Simulation summary

compound & system & functional & remark & result \\
\hline
Al0.25Ga0.75As grown pseudomorphically on GaAs(001) & added Ga atom (bonded to 3 Ga at 2.37 to 2.38 Å and 1 Al at 2.39 Å; 5.0 Å into the Al0.25Ga0.75As from the interface) at Ga on As's site (charge -2; 5.0 Å into the Al0.25Ga0.75As from the interface) in a stack & HSE06 ΔSCF & atoms' shifts narrowly missed their lab check; one small model of the interface; the alloy is an ordered stand-in; includes this model's interface dipole & Ga 2p core-level shift relative to the mean binding energy inside defect-free GaAs -2.62 eV \\
melt-quenched amorphous InGaZnO4 (quench rate 3 K/ps) & O atom (bonded to 1 In, 1 Ga and 2 Zn; 3.61 Å from the defect) at an O vacancy holding one H (charge -1; as H on metal; the missing O was bonded to 3 Ga; nearest metals Ga at 1.7 Å, Ga at 2.0 Å, Ga at 2.2 Å, Ga at 3.0 Å and Zn at 3.3 Å) & r2SCAN & such values missed their lab check; a learned potential made the glass; metals trap two of the electrons, and in HSE06 such forms are almost never as stable as charge +1 & ¹⁷O QCC (C_Q) -2.59 MHz; quadrupolar asymmetry parameter η_Q 0.25 \\